First-principles data

O vacancy capturing one H in amorphous Ga-Zn-O (Ga:Zn = 2:1), Ga–H–Ga bridge in charge state 0, bonds of 1.72 and 1.74 Å, min. H···O separation 2.69 Å | r2SCAN (remark: a learned potential made the glass) | net charge on H by Bader partitioning: -0.46 e
fully H-covered Si(111) surface (one terminal H per first-layer Si), band of the Si-H stretch of SiH bonded to three Si (9 modes per cell), cell area 1.2 nm² | rev-vdW-DF2 (remark: not checked against measurements) | IR intensity per cell with the field normal to the surface: 140 km/mol
polar orthorhombic (Pca21) Hf0.5Zr0.5O2 with Yb on 6.25% of the cation sites and compensating vacancies on 1.56% of the O sites, stress-free, one quasi-random Hf15Zr15Yb2O63 cell, uniform polarization reversal through the tetragonal structure | r²SCAN+rVV10 (remark: not checked against measurements) | energy barrier to polarisation reversal, ΔEb: 45.2 meV per formula unit | end-point energy difference of the switching path (final minus initial) at fixed dopant arrangement: 12.0 meV per formula unit | Ps along c (ΔP/2): 49.4 μC/cm²
LaF3(0001), reaction La(acac)2* + F* + Sn(acac)2(g) → La(acac)3* + SnF(acac)(g) at a top La atom (originally bonded to 9 F), 1.33 nm² cell | HSE06-D3(BJ)//r²SCAN+rVV10 (remark: not checked against measurements; a state may be metastable) | energy change on ligand uptake: 0.27 eV